formula  system  functional  remark  result
a-MoO$_{3}$ surface (4.1 OH nm⁻²) representing the native oxide of molybdenum  reaction MoF6 → MoF5* + F* (with one of the surface's OH pulled off it and onto the Mo, so that the unit has no bond to the surface), 1.46 nm² supercell  ωB97M-V//r²SCAN+rVV10  not checked against measurements; a product has no bond to the surface, and might desorb; one patch of a glass that a learned potential made  reaction energy (from the separated reactants to the adsorbed products) -0.68 eV
CH3C(CH3)NH adsorbed on N/Ti-terminated TiN(100)  -  detailed balance with unit sticking on rev-vdW-DF2  this method missed its lab check on binding energies  log10 of the desorption rate constant in s⁻¹ (200 °C) 6.6; log10 of the desorption rate constant in s⁻¹ (300 °C) 8.3; log10 of the desorption rate constant in s⁻¹ (400 °C) 9.5